First-principles data

Crystal, Symmetry, System, Functional, Remark, Result, measured
Be5Se2Te3, "I-4m2, tetragonal", -, DFT-r2SCAN, -, centre wavenumber of the strongest Raman band 479 cm^-1; area percentage of the strongest Raman peak 46; scattering efficiency of the strongest Raman line 290 ×10⁻⁹ per cm per sr; Raman efficiency (total) 630 ×10⁻⁹ per cm per sr; mean ε_∞ 6.42, -
BaCaSb2Zn, "Cmc21, orthorhombic", -, HSE06 + spin-orbit coupling, -, undoped conductivity σ divided by scattering time τ at 300 K 0.0011 ×10¹⁸ per Ω m s; undoped conductivity σ divided by scattering time τ at 600 K 0.098 ×10¹⁸ per Ω m s; undoped conductivity σ divided by scattering time τ at 900 K 0.57 ×10¹⁸ per Ω m s, -
Cu2CdSnSeS3, Cm, -, r2SCAN + spin-orbit coupling, "The undoped crystal's own electrons and holes change the coefficient by 10 μV/K or more up to 10¹⁸ per cm³ at 300 K, up to 10¹⁹ at 600 K and up to 10²⁰ at 900 K, and the second set's often at heavier doping and lower temperature too. Those values, of which some even have their sign reversed, hang on the gap, and on giving electrons and holes the same relaxation time. r2SCAN usually makes a gap too narrow. HSE06 gives these bands a gap of 0.97 eV", smallest principal value of intrinsic σ/τ at 300 K 0.023 ×10¹⁸ per Ω m s; smallest principal value of intrinsic σ/τ at 600 K 0.48 ×10¹⁸ per Ω m s; smallest principal value of intrinsic σ/τ at 900 K 1.5 ×10¹⁸ per Ω m s, -
FeMg2O6Pt, "R3, rhombohedral", 300 K, r2SCAN+U, -, phonon frequency at which cumulative κ_lat reaches 50% of the total 70 cm^-1; phonon frequency at which cumulative κ_lat reaches 90% of the total 142 cm^-1, -
Ag2AlBSe4, "I-4, tetragonal", mobile holes (h⁺), r2SCAN + spin-orbit coupling, -, Seebeck coefficient at 600 K and a carrier concentration of 1e+18 cm⁻³ 743 μV/K; Seebeck coefficient at 600 K and a carrier concentration of 1e+19 cm⁻³ 545 μV/K; Seebeck coefficient at 600 K and a carrier concentration of 1e+20 cm⁻³ 349 μV/K; Seebeck coefficient at 600 K and a carrier concentration of 1e+21 cm⁻³ 166 μV/K, -
ordered inverse spinel Ga2MgO4, "P4122, tetragonal", electrons in the conduction band, HSE06 + spin-orbit coupling, -, Seebeck coefficient at 600 K and a carrier concentration of 1e+18 cm⁻³ -431 μV/K; Seebeck coefficient at 600 K and a carrier concentration of 1e+19 cm⁻³ -238 μV/K; Seebeck coefficient at 600 K and a carrier concentration of 1e+20 cm⁻³ -84 μV/K, -
Ba2Cu2F12Ga, "P-1, triclinic", -, DFT-r2SCAN, -, average phonon frequency of the Ba atoms 88 cm^-1; average phonon frequency of the Cu atoms 251 cm^-1; average phonon frequency of the Ga atoms 252 cm^-1; average phonon frequency of the F atoms 285 cm^-1, -
YCu3S3, P-31m, -, DFT-r2SCAN, -, average phonon frequency of the Y atoms 146 cm^-1; average phonon frequency of the Cu atoms 105 cm^-1; average phonon frequency of the S atoms 257 cm^-1, -
ZnMnO(AsO4), Pnma, -, r2SCAN+U and HSE06, -, high-frequency dielectric constant 3.59; ε_ionic 6.62; index of refraction 1.89; birefringence 0.270; sub-gap reflectivity R 0.095; clamped-ion polarisability 11.2 Å³ per formula unit, -
helvine (Be3Mn4O12SSi3), -, -, r2SCAN+U and HSE06, -, elastic constant C11 171 GPa; elastic constant C12 95.6 GPa; elastic constant C44 54.9 GPa, -
In2SeTe, "P-6m2, hexagonal", -, r2SCAN and r2SCAN+rVV10, -, high-frequency dielectric constant 8.44; ε_ionic 2.41; index of refraction 2.90; birefringence 0.050; sub-gap reflectivity R 0.238; clamped-ion polarisability 22.1 Å³ per formula unit, -
rocksalt MnTe, "Fm-3m, cubic", -, r2SCAN+rVV10 and HSE06, -, high-frequency dielectric constant 10.4; ε_ionic 15.1; index of refraction 3.22; birefringence 0.000; sub-gap reflectivity R 0.277; clamped-ion polarisability 8.79 Å³ per formula unit, "MnTe (P63/mmc): refractive index = 3.26 (at 589 nm); MnTe (hexagonal, P63/mmc): electronic permittivity = 11.5 (single crystal, 300 K, unpolarised light, Kramers-Kronig of IR reflectance)"
aluminate sodalite Al6Ca4O12Te, -, electrons in the conduction band, r2SCAN + spin-orbit coupling, -, Seebeck coefficient at 300 K and a carrier concentration of 1e+18 cm⁻³ -375 μV/K; Seebeck coefficient at 300 K and a carrier concentration of 1e+19 cm⁻³ -187 μV/K; Seebeck coefficient at 300 K and a carrier concentration of 1e+20 cm⁻³ -56 μV/K, -
O20Sn7Ti3, "Cmmm, orthorhombic", -, DFT-r2SCAN, -, average phonon frequency of the Ti atoms 294 cm^-1; average phonon frequency of the Sn atoms 209 cm^-1; average phonon frequency of the O atoms 458 cm^-1, -
K2LiTiAs2, Ibam, at 600 K, r2SCAN+rVV10, -, phonon frequency at which cumulative κ_lat reaches 50% of the total 55 cm^-1; phonon frequency at which cumulative κ_lat reaches 90% of the total 123 cm^-1, -
AlInSe2, "C2/c, monoclinic", -, HSE06 + spin-orbit coupling, -, undoped conductivity σ divided by scattering time τ at 300 K 2.7e-05 ×10¹⁸ per Ω m s; undoped conductivity σ divided by scattering time τ at 600 K 0.017 ×10¹⁸ per Ω m s; undoped conductivity σ divided by scattering time τ at 900 K 0.19 ×10¹⁸ per Ω m s, -